crystal, space group, theory, result
sudburyite (PdSb), P63/mmc, DFT-r2SCAN, rms Fermi velocity 9.57 10⁵ m/s; a-axis plasma energy ħω_p 6.88 eV; unscreened plasma frequency along b 6.88 eV; ωp (E ∥ c) 6.98 eV
SrCuP, P6₃/mmc, DFT-r2SCAN, rms Fermi velocity 2.69 10⁵ m/s; a-axis plasma energy ħω_p 0.80 eV; unscreened plasma frequency along b 0.80 eV; ωp (E ∥ c) 0.36 eV
titanium tritelluride (TiTe₃), P2₁/m, DFT-r2SCAN, rms Fermi velocity 6.79 10⁵ m/s; a-axis plasma energy ħω_p 6.07 eV; unscreened plasma frequency along b 2.80 eV; ωp (E ∥ c) 1.28 eV; in-plane ⟨ωp⟩ (r2SCAN) 4.72 eV
Y₄Bi₃Te, I4/mmm, DFT-r2SCAN, rms Fermi velocity 7.09 10⁵ m/s; a-axis plasma energy ħω_p 3.34 eV; unscreened plasma frequency along b 3.34 eV; ωp (E ∥ c) 3.27 eV
Ba4AlSi3, Pmm2, DFT-r2SCAN, rms Fermi velocity 3.44 10⁵ m/s; a-axis plasma energy ħω_p 2.41 eV; unscreened plasma frequency along b 1.58 eV; ωp (E ∥ c) 0.51 eV
SrPtZn₄, P6̄m2, DFT-r2SCAN, rms Fermi velocity 6.58 10⁵ m/s; a-axis plasma energy ħω_p 4.75 eV; unscreened plasma frequency along b 4.75 eV; ωp (E ∥ c) 6.96 eV
Ni4Al3Ge, R3, DFT-r2SCAN, rms Fermi velocity 5.69 10⁵ m/s; a-axis plasma energy ħω_p 4.02 eV; unscreened plasma frequency along b 4.02 eV; ωp (E ∥ c) 4.23 eV
GaAl₂C, P6₃/mmc, DFT-r2SCAN, rms Fermi velocity 10.47 10⁵ m/s; a-axis plasma energy ħω_p 6.50 eV; unscreened plasma frequency along b 6.50 eV; ωp (E ∥ c) 3.29 eV
Ti₄NbIn₃, I4/mmm, DFT-r2SCAN, rms Fermi velocity 2.37 10⁵ m/s; a-axis plasma energy ħω_p 2.15 eV; unscreened plasma frequency along b 2.15 eV; ωp (E ∥ c) 1.48 eV
Sr₂AuN, Cmcm, DFT-r2SCAN, rms Fermi velocity 3.05 10⁵ m/s; a-axis plasma energy ħω_p 1.07 eV; unscreened plasma frequency along b 0.40 eV; ωp (E ∥ c) 0.87 eV
Zr₄Rh₂N, Fd3̄m, DFT-r2SCAN, rms Fermi velocity 1.55 10⁵ m/s; a-axis plasma energy ħω_p 1.95 eV; unscreened plasma frequency along b 1.95 eV; ωp (E ∥ c) 1.95 eV
Mg₂B, R3̄m, DFT-r2SCAN, rms Fermi velocity 8.73 10⁵ m/s; a-axis plasma energy ħω_p 6.19 eV; unscreened plasma frequency along b 6.19 eV; ωp (E ∥ c) 5.11 eV
Pt₅Se₄, I4/m, DFT-r2SCAN, rms Fermi velocity 3.94 10⁵ m/s; a-axis plasma energy ħω_p 2.12 eV; unscreened plasma frequency along b 2.12 eV; ωp (E ∥ c) 4.98 eV
LiAg₂Al, Fm3̄m, DFT-r2SCAN, rms Fermi velocity 12.97 10⁵ m/s; a-axis plasma energy ħω_p 8.57 eV; unscreened plasma frequency along b 8.57 eV; ωp (E ∥ c) 8.57 eV
YCo₂B₂, I4/mmm, DFT-r2SCAN, rms Fermi velocity 5.34 10⁵ m/s; a-axis plasma energy ħω_p 3.90 eV; unscreened plasma frequency along b 3.90 eV; ωp (E ∥ c) 5.07 eV
Hf4NiP, P4/mcc, DFT-r2SCAN, rms Fermi velocity 2.87 10⁵ m/s
YHfN₂, R3̄m, DFT-r2SCAN, rms Fermi velocity 9.71 10⁵ m/s; a-axis plasma energy ħω_p 6.13 eV; unscreened plasma frequency along b 6.13 eV; ωp (E ∥ c) 6.83 eV
Pd₅TlP, P4/mmm, DFT-r2SCAN, rms Fermi velocity 6.74 10⁵ m/s; a-axis plasma energy ħω_p 3.01 eV; unscreened plasma frequency along b 3.01 eV; ωp (E ∥ c) 3.70 eV
Sc₂AsTe, R3̄m, DFT-r2SCAN, rms Fermi velocity 5.01 10⁵ m/s; a-axis plasma energy ħω_p 4.18 eV; unscreened plasma frequency along b 4.18 eV; ωp (E ∥ c) 2.58 eV
Ca₄YSe₅, I4/mmm, DFT-r2SCAN, rms Fermi velocity 6.23 10⁵ m/s
CaHf₃N₄, Cmmm, DFT-r2SCAN, rms Fermi velocity 9.22 10⁵ m/s; a-axis plasma energy ħω_p 6.26 eV; unscreened plasma frequency along b 5.92 eV; ωp (E ∥ c) 5.98 eV
Hf₃Sn, I4/mmm, DFT-r2SCAN, rms Fermi velocity 4.93 10⁵ m/s
AlB2-type niobium diboride, P6/mmm, DFT-r2SCAN, rms Fermi velocity 8.96 10⁵ m/s; a-axis plasma energy ħω_p 8.59 eV; unscreened plasma frequency along b 8.59 eV; ωp (E ∥ c) 8.88 eV
AuZn₃, Pm3̄n, DFT-r2SCAN, rms Fermi velocity 6.79 10⁵ m/s